TASK run on H_i close to the Ge(001)–GeO2 boundary, within amorphous GeO2, 5.0 Å off interface 1, attached to 1 O in charge state q = +1, to 1 O in charge state q = -1 (remark: one site in one model; includes a wider rearrangement of the stack; the H stays a proton, with its electrons on the stack's own atoms; not converged with the cell's size; its depth differs with its charge; the same calculation in HSE06 missed its lab check) finished: E_t − E_v (+1/-1), Ge = 0.08 eV